* Ti4Co7Ge3Si3 [R3m], at 4 GPa: r2SCAN meta-GGA density of electronic states g(E) within roughly 0.4 eV on either side of the Fermi level 0.709 states/eV per atom
* B4MoTh [Cmmm]: r2SCAN meta-GGA density of electronic states g(E) within roughly 0.4 eV on either side of the Fermi level 0.330 states/eV per atom
* Au7Bi3In3Sn2 [P3m1]: GGA-PBE density of electronic states g(E) within roughly 0.4 eV on either side of the Fermi level 0.427 states/eV per atom
* MnTe [Cmcm]: GGA-PBEsol (remark: doubtful) density of electronic states g(E) within roughly 0.4 eV on either side of the Fermi level 0.579 states/eV per atom
* TaW5CN5 [P3m1]: r²SCAN+rVV10 density of electronic states g(E) within roughly 0.4 eV on either side of the Fermi level 0.367 states/eV per atom
* HgPd5 [P3m1]: GGA-PBE (remark: doubtful) density of electronic states g(E) within roughly 0.4 eV on either side of the Fermi level 1.237 states/eV per atom
* L10 GaMn, non-spin-polarized: TPSS density of electronic states g(E) within roughly 0.4 eV on either side of the Fermi level 1.731 states/eV per atom, total energy relative to the ferromagnetically initialized calculation 581.4 meV per Mn atom
* Se7Ta2TeW2 [P1]: r²SCAN+D3(BJ) (remark: doubtful: the cells may differ in a second way, such as a distortion that only some of them made, so their differences needn't come from the stated change) density of electronic states g(E) within roughly 0.4 eV on either side of the Fermi level 0.452 states/eV per atom
* CoNiRu2Si8 [R3m], at p = 12 GPa: GGA-PBE density of electronic states g(E) within roughly 0.4 eV on either side of the Fermi level 0.325 states/eV per atom
* N6NbTi2W3 [P3m1], at p = 10 GPa: GGA-PBEsol density of electronic states g(E) within roughly 0.4 eV on either side of the Fermi level 0.386 states/eV per atom
* Au2CuSn3 [R-3c], at p = 1.5 GPa: GGA-PBEsol (remark: doubtful: the average over energy may be far from the value at the Fermi level itself, and can even change the other way) density of electronic states g(E) within roughly 0.4 eV on either side of the Fermi level 0.344 states/eV per atom
* TaNb7P8 [P2/m]: GGA-PBEsol density of electronic states g(E) within roughly 0.4 eV on either side of the Fermi level 0.706 states/eV per atom
* CoNi3Si8 [R-3m], uniaxial [100] strain of +2%, laterally clamped: DFT-LDA density of electronic states g(E) within roughly 0.4 eV on either side of the Fermi level 0.222 states/eV per atom, E_strained − E_unstrained 3.985 meV atom⁻¹, σ (uniaxial, tension positive) 5.222 GPa
* Al3CoCuNi [Cmcm]: r²SCAN+rVV10 density of electronic states g(E) within roughly 0.4 eV on either side of the Fermi level 0.465 states/eV per atom
* Ag5O6Pb2 [P-31m]: DFT-LDA density of electronic states g(E) within roughly 0.4 eV on either side of the Fermi level 0.120 states/eV per atom
* HfNbO4 [I4_1/a]: AM05 (remark: doubtful) density of electronic states g(E) within roughly 0.4 eV on either side of the Fermi level 0.624 states/eV per atom